Simulation summary

Compound & Symmetry & Case & Method & Remark & Result \\
\hline
NH3 adsorbed on 4H-SiC(000-1) with monolayer H termination of the top C atoms & - & molecular adsorption, coverage 1.02 nm⁻² & ωB97M-V//r2SCAN+rVV10 & not checked against measurements & energy of adsorption, negative when adsorption is favorable -0.15 eV \\
bare monoclinic-phase ZrO2 (-111) substrate & - & surface Zr atom (bonded to 6 O, and to O of the adsorbate; 1.0 Å below the adsorbate-free surface's top heavy atom; one of 2 alike) beside intact adsorbed hexafluoroacetylacetone (enol), adsorbed at an areal density of 0.75/nm² & r2SCAN ΔSCF on r2SCAN+rVV10 geometries & its lab check passed, but had no case like this; at best metastable, as a reacted form is lower; less sure for a transition metal in a compound & E_B(Zr 3d5/2) − E_B(substrate Zr 3d5/2) 0.13 eV; initial-state part of BE(Zr 3d5/2) − BE(substrate Zr 3d5/2) 0.11 eV; final-state contribution to the Zr 3d5/2 core-level shift relative to the substrate peak 0.02 eV \\
gas-phase reaction Y(acnac)3 → Y(acnac)2 + acnac & - & acnac: 4-methylamino-3-penten-2-onato & a collision-limit estimate on ωB97M-V//PBE0-D3(BJ) & not checked against measurements; the functionals disagree widely & log₁₀ of the upper-bound high-pressure-limit rate coefficient in s⁻¹ at 200 °C -36.1; log₁₀ of the upper-bound high-pressure-limit rate coefficient in s⁻¹ at 300 °C -26.1; log₁₀ of the upper-bound high-pressure-limit rate coefficient in s⁻¹ at 400 °C -19.1 \\
C14 HfAl2 & P6_3/mmc & relaxed using the r2SCAN functional & r²SCAN & - & Sharvin conductance per unit area through the (0001) plane 0.183 ×10¹⁵ S/m²; Sharvin conductance per unit area through the (10-10) plane 0.185 ×10¹⁵ S/m²; Sharvin conductance per unit area through the (11-20) plane 0.189 ×10¹⁵ S/m²; Sharvin conductance per unit area through the (10-11) plane 0.191 ×10¹⁵ S/m² \\
pristine TiN(100) & - & reaction InMe3 → C3H8In* + H* (by C-H scission, on the surface's metal atoms; InMe3 = trimethylindium), 1.16 nm² surface unit cell & r2SCAN+rVV10 & - & d_TS(C–H) of the bond cleaved in the reaction 1.72 Å; minimum possible magnitude of the transition state's imaginary frequency 811 cm-1 \\
MoCl5(a) + Si(CH3)3(a) → MoCl4(a) + SiCl(CH3)3(a) on a Mo(110) surface & - & - & r2SCAN+rVV10//rev-vdW-DF2 & this method puts whole depositions too far uphill & ΔE_rxn (species adsorbed separately) 0.48 eV \\
reaction Al(CH3CH(CH2)CH3)3Cl* + TiCpCl2* → Al(CH3CH(CH2)CH3)2Cl* + Ti(CH3CH(CH2)CH3)CpCl2* on Al-terminated Al3Ti(110) & - & - & r2SCAN+rVV10//rev-vdW-DF2 & this method puts whole depositions too far uphill; may include the slab's own magnetism & ΔE_rxn (species adsorbed separately) 0.55 eV \\
magnesium oxide & - & Co substituting for Mg (CoMg), uncharged, 3 unpaired e⁻ & HSE06 (partly with r2SCAN force constants) + T-matrix and Boltzmann transport & the same calculation in r2SCAN missed its lab check; leaves out scattering by the defect's spin or reorientation & defect concentration for a 10% reduction in lattice thermal conductivity at room temperature 5.1e+19 per cm³ \\
Si(110) with adsorbed H covering the rest of the surface & - & band of the bend of SiH bonded to Ge and two Si (2 modes per cell) at the reacting site before the step Cl* + H* → HCl(g) (at two bonded surface atoms (Ge-Cl and Ge-H)), 1.3 nm² supercell & PBEsol & not checked against measurements; rough, from few k-points & I_IR per cell (in-plane, x + y) 660 km/mol \\
Si-terminated NiSi2(111) with an adlayer of PF3 & - & 1.15 nm² surface supercell & rev-vdW-DF2 & not checked against measurements & average chemisorption or physisorption energy per adsorbate at 1.7 per nm², negative if bound -0.06 eV; average chemisorption or physisorption energy per adsorbate at 2.6 per nm², negative if bound -0.09 eV \\
abstraction reaction GeCl4 + CH3 → GeCl3 + CH3Cl in the gas phase & - & - & ωB97M-V//ωB97X-D3(BJ) & - & Eckart κ(T) for the highest transition state at T = 100 °C 1.2; Eckart κ(T) for the highest transition state at T = 200 °C 1.1; Eckart κ(T) for the highest transition state at T = 300 °C 1.1; Eckart κ(T) for the highest transition state at T = 400 °C 1 \\
amorphous HfO2 with 6.7 OH/nm² & - & H2 adsorbed on a full inhibitor layer of (dimethylamino)trimethylsilane (bound by SiMe3(NMe2) + H* → SiC3H9* + C2H7N; 2.5 per nm²), 1.19 nm² surface unit cell & optB88-vdW//r2SCAN+rVV10 & r2SCAN+rVV10 missed its lab check on layers' densities and losses; one patch of a glass that a learned potential made & adsorption energy for molecular (undissociated) adsorption, negative if favourable -0.17 eV \\
amorphous SiO2 with 4.1 OH/nm² & - & pentakis(dimethylamido)tantalum adsorbed, 1.45 nm² surface unit cell, gas-phase pressure of 10 Pa & transition-state theory on HSE06-D3(BJ)//r2SCAN+rVV10 & not checked against measurements; one patch of a glass that a learned potential made; the slab has a lower form & log10 of the equilibrium fractional coverage of the molecular (non-dissociated) precursor state at 250 °C, ignoring its reactions -4.0 \\
amorphous InGaZnO4 of low density (4.75 g/cm³) & - & hydroxyl's O at interstitial H (charge +1) & r2SCAN with a full core hole & such values missed their lab check; a learned potential made the glass; some sites include a lasting rearrangement of the glass & SD (1σ) of the shift in O K-edge XANES centroid energy over 16 sites 0.23 eV; shift of the centroid of the O K-edge absorption (relative to the same atom without the defect, mean over the 3 sites where it's bonded to 2 In) 0.95 eV; O K-edge XAS center-of-mass shift vs. the same atom with no defect (avg. of the 3 sites with 2 O–In and 1 O–Zn bonds) 0.72 eV; O K-edge XAS center-of-mass shift vs. the same atom with no defect (avg. of the 6 sites with 1 O–In and 2 O–Zn bonds) 0.78 eV \\
SiH4(a) → SiH3(a) + H(a) on the Cu(111) facet & - & - & r2SCAN+rVV10//rev-vdW-DF2 & the same calculation in rev-vdW-DF2 missed its lab check & energy barrier for the surface reaction from the adsorbed initial state 0.01 eV; apparent activation energy relative to the gas-phase reactant -0.63 eV \\
amorphous Al2O3 with 7.2 OH/nm² & - & tricarbonyl(cycloheptatriene)molybdenum adsorbed on a full inhibitor layer of acetylacetone (enol) (bound by Hacac + OH* → C5H7O2* + H2O; 3.6 per nm²), 1.11 nm² surface unit cell & r2SCAN+rVV10 & not checked against measurements; one patch of a glass that a learned potential made; the slab has a lower form & adsorption energy for molecular (undissociated) adsorption, negative if favourable -0.69 eV \\
reaction step Ta(NH)Cl3(ad) → Ta(HCl)NCl2(ad) over ε-TaN(10-11) with nitrogen termination & - & - & rev-vdW-DF2 & this method puts whole depositions too far uphill & ΔE_rxn (species adsorbed separately) 1.59 eV \\
a 5-layer stack of MoS2 in AbA CaC AcA BaB AbA stacking & - & sites lettered from the bottom, anions in capitals & optB86b-vdW & not checked against measurements & average electrostatic potential at the atoms of layer 2 relative to those of layer 1 (layers numbered from the bottom) 65.0 mV; average electrostatic potential at the atoms of layer 3 relative to those of layer 2 (layers numbered from the bottom) 1.3 mV; average electrostatic potential at the atoms of layer 4 relative to those of layer 3 (layers numbered from the bottom) 57.8 mV; average electrostatic potential at the atoms of layer 5 relative to those of layer 4 (layers numbered from the bottom) -7.8 mV \\
isolated neutral Tc–Cs atom pair & - & b = 0 trajectory on the lowest electronic state found, as a function of relative translational energy & scalar-relativistic r2SCAN & not checked against measurements; r2SCAN's free Tc atom has a configuration that isn't the lowest in CCSD(T) & distance of closest approach r_0 at E = 1 eV 2.208 Å; distance of closest approach r_0 at E = 3 eV 2.002 Å; distance of closest approach r_0 at E = 10 eV 1.768 Å; distance of closest approach r_0 at E = 30 eV 1.526 Å; distance of closest approach r_0 at E = 100 eV 1.240 Å \\
gas-phase abstraction Pt(CH3)2(cod) + H → Pt(cyclo[CH2CH2CHCHCH2CHCHCH])(CH3)2 + H2 & - & cod: 1,5-cyclooctadiene & ωB97X-D3(BJ) & - & length of the reacting C–H bond in the first reactant 1.11 Å; first-reactant Mayer bond order for the C–H bond that undergoes reaction 0.94; net charge on the Pt atom in reactant 1 by Hirshfeld partitioning 0.36 e; Hirshfeld partial charge on C at the reaction center of the first reactant -0.07 e \\
bixbyite In2O3 & Ia-3 & Fe on In's site, S6-symmetric In site, charge +2, 3 unpaired electrons, no free-carrier scattering, 1e20 defects/cm³ & r2SCAN + T-matrix and Boltzmann transport & this method missed its lab check on dopants that give free carriers; the defect's scattering is probably a little low; leaves out scattering by the defect's spin or reorientation; the change in the bonds probably reaches beyond the atoms calculated & decrease in the lattice contribution to the thermal conductivity at room temperature 11 %; 300 K thermal resistivity rise due to defects 8.8 m K/kW \\
niobium & Im-3m & F_i at the pure screw dislocation, b = (1/2)⟨111⟩,, b = 1/2⟨111⟩, line direction ⟨111⟩, defect spacing of 8.5 Å along the line & PBEsol & - & d_NN(F) at the dislocation core 2.15 Å; net charge of F at the dislocation core from Löwdin population analysis -0.32 e; distance r from the core center, most stable site 2.1 Å; Voronoi excess volume of its most favourable core site before segregation 1.8 % \\
Ta single atom + V_S(top) in free-standing GaS monolayer & - & - & rev-vdW-DF2 on r2SCAN+rVV10 geometries & not checked against measurements; the top is a crossing of two electronic states; a trap on the path costs more to leave; from below, a trap on the path costs more to leave; assumes that the spin changes freely; this method shows no barrier at that structure & through-layer migration barrier for an atom landing on the lower face, relative to its landing site -0.10 eV \\
clean Ru(0001) & - & band of the in-plane vibration of H bonded to three Ru (the higher in wavenumber of 2 such; one mode per cell) at the reacting site before the step NMe2* + H* → HNMe2 (earlier: HNMe2 dissociates at a bond to H), 1.0 nm² supercell & rev-vdW-DF2 & not checked against measurements & IR intensity per cell with the field normal to the surface 0.1 km/mol \\
Ru in the Σ = 5 (210) symmetric tilt boundary of fcc Rh, tilt axis [001] & - & replacing Rh, 3.1 solute atoms per nm² & PBEsol + Landauer transport & the same calculation in r2SCAN missed its lab check on pure metals' clean boundaries; may not be converged & solute contribution to the specific grain boundary resistance 0.067 fΩ m²; areal resistance 0.385 fΩ m²; R̄ 47.4 %; ballistic Landauer conductance per unit area 1.232 ×10¹⁵ S/m² \\
fcc Cu(111) / AlNi-terminated Cmmm Ni5Al3(001) junction & - & bottom-to-top order, commensurate at 14:3 surface unit cells, ≤2.5% strain, close-packed directions aligned & RPBE & the same calculation in r2SCAN missed its lab check; an idealized interface & work of adhesion of Ni5Al3 on Cu 2.31 J/m² \\
the gas-phase dissociative ionization e⁻ + GeF4(NCMe) → GeF4 + MeCN⁺ + 2 e⁻ & - & NCMe: acetonitrile & B2GP-PLYP-D3(BJ)//ωB97X-D3(BJ) & not checked against measurements & thermochemical threshold at 0 K 12.38 eV \\
AlN(0001) with three OH and one H2O per four surface Al atoms (one adsorbate on each) & - & band of the O-H stretch of hydrogen-bonded OH2 bonded to Al (the highest in wavenumber of 6 such; one mode per cell), 1.0 nm² supercell & r2SCAN+rVV10 & the slab has an unscreened polarization field & average length of the stretching bonds 0.990 Å; length of the H···O hydrogen bond 1.90 Å \\
hexagonal boron nitride & - & C substituting for B (CB), at the measured lattice, charge +1, D3h symmetry & RPBE & - & average C–N bond length over 3 bonds to the defect C 1.374 Å \\
phosphosilicate glass (PSG) with P:Si = 1:8 (Si32P4O74 model) & - & reaction P=O + HF → P(F)-OH of one molecule with one P=O bond, site-averaged over 3 representative bonds & rev-vdW-DF2 on r2SCAN+rVV10 geometries & the same calculation in r2SCAN+rVV10 missed its lab check on reaction energies; the glass is a bond-switching model & overall reaction energy from the free gas molecule and guest-free glass to the product (negative if downhill) 0.08 eV \\
Ga2O3 (amorphous) & - & O atom (bonded to 3 Ga; 2.42 Å from the defect) at an O vacancy holding one H (charge -1; as H on metal; the missing O was bonded to 3 Ga; nearest metals Ga at 1.7 Å, Ga at 1.8 Å, Ga at 2.5 Å, Ga at 3.0 Å and Ga at 3.7 Å) & HSE06 on r2SCAN geometries & such values missed their lab check; a learned potential made the glass; metals trap two of the electrons, and in HSE06 such forms are almost never as stable as charge +1 & ¹⁷O quadrupolar coupling constant C_Q 6.32 MHz \\
zinc-blende GeSi & F-43m & Ce on Ge's site, with the pure elements as reservoirs & rev-vdW-DF2 with HSE06 band edges & not converged with the cell's size; not checked against measurements & midgap formation energy 2.31 eV; defect charge state q (E_F at midgap) -1 e \\